{"formula": "Cu2 In1", "sg": "#63", "xc": "CHGNet 0.3.0 (machine-learned potential)", "lowest zone-center optical phonon frequency (negative if imaginary) [cm^-1]": 36.96}
{"formula": "Ba2 Li1 Pd1", "sg": "#160", "case": "in the Ba₂NiLi lattice", "xc": "DFT-PBEsol", "lowest zone-center optical phonon frequency (negative if imaginary) [cm^-1]": 47.13}
{"formula": "Ag1 Cu2 Ni1", "sg": "#10", "xc": "EAM (force field)", "lowest zone-center optical phonon frequency (negative if imaginary) [cm^-1]": 35.73}
{"formula": "As4 Ge1 Mg2 Si1", "sg": "#82", "xc": "MACE-MPA-0 (machine-learned potential)", "lowest zone-center optical phonon frequency (negative if imaginary) [cm^-1]": 68.61}
{"formula": "Au2 Ge1 Mg1 Sr1", "sg": "#44", "xc": "DFT-PBEsol", "lowest zone-center optical phonon frequency (negative if imaginary) [cm^-1]": 53.28, "dimensionless electron–phonon coupling λ_el-ph": 0.481, "electronic mean free path at room temperature [nm]": 6.495}
{"formula": "In2 S1 Sn1 Te2", "sg": "#156", "xc": "DFT-r2SCAN", "lowest zone-center optical phonon frequency (negative if imaginary) [cm^-1]": 40.61}
{"formula": "Ta2 Ti1 W2", "sg": "#12", "xc": "DFT-HSE06", "lowest zone-center optical phonon frequency (negative if imaginary) [cm^-1]": 93.08}
{"formula": "C2 Ge1 Si5", "sg": "#38", "xc": "DFT-r2SCAN", "lowest zone-center optical phonon frequency (negative if imaginary) [cm^-1]": 93.16}
{"formula": "Ga2 S3", "sg": "#44", "case": "-0.5% (001) biaxial strain", "xc": "DFT-PBEsol", "lowest zone-center optical phonon frequency (negative if imaginary) [cm^-1]": 77.17}
{"formula": "La2 O6 Sc1 Y1", "sg": "#187", "xc": "DFT-PBEsol", "lowest zone-center optical phonon frequency (negative if imaginary) [cm^-1]": 88.37, "mean clamped-ion dielectric constant": 3.846, "static refractive index n(0) averaged over directions": 1.961, "signed birefringence (n_ε − n_ω)": 0.269}
{"formula": "Bi1 S3 Sc1", "sg": "#11", "xc": "DFT-r2SCAN", "lowest zone-center optical phonon frequency (negative if imaginary) [cm^-1]": 43.36, "κ_l,avg (300 K) [W/m·K]": 3.121, "lattice thermal conductivity (κ_xx + κ_yy + κ_zz)/3 at room temperature with one isotope per element [W/m·K]": 3.127}
{"formula": "Li2MgHgN2", "sg": "R3m", "xc": "PET-OMat-S (machine-learned potential)", "lowest zone-center optical phonon frequency (negative if imaginary) [cm^-1]": 106.0}
{"formula": "Li3 Pb1", "sg": "#225", "case": "under 3 GPa", "xc": "DFT-PBEsol", "lowest zone-center optical phonon frequency (negative if imaginary) [cm^-1]": 228.4}
{"formula": "Ir2 V1 W1", "sg": "#65", "xc": "SevenNet-0 (machine-learned potential)", "lowest zone-center optical phonon frequency (negative if imaginary) [cm^-1]": -53.71}
{"formula": "Ge1 O4 Zr1", "sg": "#12", "xc": "DFT-PBEsol", "lowest zone-center optical phonon frequency (negative if imaginary) [cm^-1]": 86.61, "mean clamped-ion dielectric constant": 4.125, "static refractive index n(0) averaged over directions": 2.031}
{"formula": "Hf1 Ta2 W3", "sg": "#38", "xc": "DFT-PBEsol", "lowest zone-center optical phonon frequency (negative if imaginary) [cm^-1]": 99.73, "dimensionless electron–phonon coupling λ_el-ph": 0.550, "electronic mean free path at room temperature [nm]": 6.323}